DFT results

When a self-trapped hole in hexagonal GaTe in P63/mmc is calculated with r2SCAN+rVV10 (remark: no self-trapped carrier was found), the trapping energy is 0.00 eV.
We ran r2SCAN+rVV10 on a small electron polaron in As1 K1 Li2 Se4 in I$\bar{4}$2m (remark: no self-trapped carrier was found) and found that its trapping energy is 0.00 eV.
We ran r2SCAN on a small hole polaron in Cu2 Hf1 Se1 Te2 in C2/m (remark: no self-trapped carrier was found) and found that its trapping energy is 0.00 eV.
We ran r2SCAN+rVV10 on a small hole polaron in Mo2 S1 Se3 in P3m1 (remark: no self-trapped carrier was found) and found that its trapping energy is 0.00 eV.
When a small electron polaron in Se2 Sr1 Te1 in Pm is calculated with r2SCAN+rVV10 (remark: no self-trapped carrier was found), the trapping energy is 0.00 eV.
When a self-trapped hole in CsRb2CdH5 in I4/mcm is calculated with r2SCAN, the trapping energy is 0.23 eV, the level above valence band is 0.93 eV and the distortion energy is 0.70 eV.
When a self-trapped electron in Hg2P2O7·2H2O in P-1 is calculated with r2SCAN, the trapping energy is 0.32 eV, the level below conduction band is 1.67 eV, the distortion energy is 1.35 eV and the hopping barrier is 0.32 eV.
We ran r2SCAN+rVV10 on a small electron polaron in β-SnSe in Cmcm (remark: By its imaginary polar vibration the perfect crystal would distort at 0 K, and these numbers are for the undistorted form; no self-trapped carrier was found) and found that its trapping energy is 0.00 eV.
When a small electron polaron in Ag1 Al1 Te4 Zn2 in I$\bar{4}$2m is calculated with r2SCAN+rVV10 (remark: no self-trapped carrier was found), the trapping energy is 0.00 eV.
We ran r2SCAN on a small electron polaron in O5 S1 Sn2 in P$\bar{4}$2$_{1}$c and found that its trapping energy is 0.81 eV, its level below conduction band is 2.50 eV and its distortion energy is 1.69 eV.
We ran r2SCAN+rVV10 on a small hole polaron in Hf1 S2 in R$\bar{3}$m (remark: no self-trapped carrier was found) and found that its trapping energy is 0.00 eV.
We ran r2SCAN+rVV10 on a self-trapped electron in S2I2O11 in P21/c and found that its trapping energy is 1.00 eV, its level below conduction band is 2.40 eV, its distortion energy is 1.40 eV and its hopping barrier is 0.44 eV.
When a small electron polaron in spinel Ge$_{3}$N$_{4}$ is calculated with r2SCAN (remark: no self-trapped carrier was found), the trapping energy is 0.00 eV.
When a small electron polaron in Al2 Mg1 S4 in R$\bar{3}$m is calculated with r2SCAN+rVV10 (remark: no self-trapped carrier was found), the trapping energy is 0.00 eV.
When a small hole polaron in Ca1 Sn1 Sr1 in Pnma is calculated with r2SCAN (remark: no self-trapped carrier was found), the trapping energy is 0.00 eV.
When a small hole polaron in Ca1 S4 Sc2 in Pnma is calculated with r2SCAN (remark: no self-trapped carrier was found), the trapping energy is 0.00 eV.
We ran r2SCAN on a small electron polaron in O6 Pt3 Zn1 in Cmmm (remark: no self-trapped carrier was found) and found that its trapping energy is 0.00 eV.
We ran r2SCAN on a small hole polaron in lapieite (CuNiSbS$_{3}$) (remark: no self-trapped carrier was found) and found that its trapping energy is 0.00 eV.
When a small electron polaron in Cu2 S3 Si1 Te1 Zn1 in Cm is calculated with r2SCAN (remark: no self-trapped carrier was found), the trapping energy is 0.00 eV.
We ran r2SCAN+rVV10 on a small electron polaron in O7 S1 Te2 in Pmn2$_{1}$ and found that its trapping energy is 1.20 eV, its level below conduction band is 3.36 eV, its distortion energy is 2.16 eV and its hopping barrier is 0.44 eV.
We ran r2SCAN+rVV10 on a small hole polaron in Ge2 Se1 Te1 in R3m (remark: no self-trapped carrier was found) and found that its trapping energy is 0.00 eV.
We ran r2SCAN+rVV10 on a small electron polaron in As3 In4 P1 in Pmm2 (remark: no self-trapped carrier was found) and found that its trapping energy is 0.00 eV.
We ran r2SCAN+rVV10 on a small electron polaron in Ag1 Cd2 In1 Se4 in I$\bar{4}$2m (remark: no self-trapped carrier was found) and found that its trapping energy is 0.00 eV.
When a small electron polaron in Ag1 Mn1 O4 in P2$_{1}$/c is calculated with r2SCAN (remark: no self-trapped carrier was found), the trapping energy is 0.00 eV.
We ran r2SCAN+rVV10 on a small hole polaron in Al2 Cs3 Sb3 in P2$_{1}$/m (remark: no self-trapped carrier was found) and found that its trapping energy is 0.00 eV.
We ran r2SCAN+rVV10 on a small hole polaron in Ca3 Sr1 Te4 in Cmmm (remark: no self-trapped carrier was found) and found that its trapping energy is 0.00 eV.
We ran r2SCAN on a small hole polaron in La2 O7 Si2 in C2/m and found that its trapping energy is 0.86 eV, its level above valence band is 2.24 eV, its distortion energy is 1.38 eV and its hopping barrier is 0.44 eV.
When a small electron polaron in alpha-Ga$_{2}$O$_{3}$ is calculated with r2SCAN (remark: no self-trapped carrier was found), the trapping energy is 0.00 eV.
We ran r2SCAN on a small hole polaron in N2 Si1 Sr1 in P2$_{1}$/c and found that its trapping energy is 0.05 eV, its level above valence band is 0.68 eV and its distortion energy is 0.63 eV.
We ran r2SCAN+rVV10 on a small electron polaron in Se1 Te1 Zn2 in Cm (remark: no self-trapped carrier was found) and found that its trapping energy is 0.00 eV.
When a small hole polaron in Bi1 Cu1 Pt1 S3 in P2$_{1}$2$_{1}$2$_{1}$ is calculated with r2SCAN (remark: no self-trapped carrier was found), the trapping energy is 0.00 eV.
We ran r2SCAN on a self-trapped hole in Ca3HfZr2N6 in C2/m (remark: no self-trapped carrier was found) and found that its trapping energy is 0.00 eV.